Calculated properties

Within sX-LDA, the (010) surface of RbCO2 (space group Pbam) (22.6 Å film) is found to have a calculated band gap of 0.00 eV.

Within MS-PBEl, Al₅AsSb₄ (space group Imm2) (remark: doubtful: it includes the strain energy of another functional's geometry) is found to have a formation energy of -0.25 eV per atom.

The (010) surface of Ba2SiO4 (space group P21/m) (11.4 Å film) was studied in r²SCAN+D4, where its ionization energy equals 5.35 eV.

Ta₄Nb₅ (space group I4/mmm) was studied in HSE (remark: doubtful: it includes the strain energy of another functional's geometry), where its formation energy equals 0.00 eV per atom.

the (101̄0) Ti₂Co₃Ge surface (space group P6₃/mmc) (t_film = 8.3 Å) was studied in HISS (remark: doubtful: it includes the strain energy of another functional's geometry), where its surface energy equals 2.76 J/m².

the (100) PtSiS surface (space group Pca2₁) (t_film = 8.6 Å) was studied in HSE (remark: doubtful), where its calculated band gap equals 0.62 eV.

the (110) ZnSiSb₂ surface (space group I4̄2d) (t_film = 12.8 Å) was studied in HSE, where its calculated band gap equals 0.63 eV.

Within HSE, a (10-10) film of MgCu₃Zn₂ (thickness ≈ 11 Å, Pt substituted for the outermost Cu) is found to have a work function of 4.37 eV.